[r2SCAN] MgP₂N₄ (Pc, monoclinic): net magnetic moment = 0.00 μB per atom
[r2SCAN+rVV10] RbBiZrS4 (Pmc21): net magnetic moment = 0.00 μB per atom
[HSE06] LiNi2FeO4 (P2/c): net magnetic moment = 0.62 μB per atom
[r2SCAN+rVV10] Li₂ZrP₂ (P3̄m1, trigonal): net magnetic moment = 0.00 μB per atom
[r2SCAN+U] LiAgFe2O4 (P-3m1): net magnetic moment = 0.00 μB per atom
[r2SCAN] Dion–Jacobson CsNdTa₂O₇ (P4/mmm, tetragonal) (remark: 4f moments left out): net magnetic moment = 0.00 μB per atom
[r2SCAN+rVV10] elpasolite Cs₂LiDyCl₆ (remark: 4f moments left out): net magnetic moment = 0.00 μB per atom
[PBE] HoOsBeB (P2₁2₁2₁, orthorhombic) (remark: 4f moments left out): net magnetic moment = 0.00 μB per atom
[PBE] GaCrSe₃ (C2/m, monoclinic): net magnetic moment = 0.00 μB per atom
[r2SCAN] La₃OsIr₂Ga₃ (P6̄2m, hexagonal): net magnetic moment = 0.00 μB per atom
[r2SCAN] Li₃MnIrO₅ (C2/m, monoclinic): net magnetic moment = 0.00 μB per atom
[HSE06] ZnSO4 (C2221): net magnetic moment = 0.00 μB per atom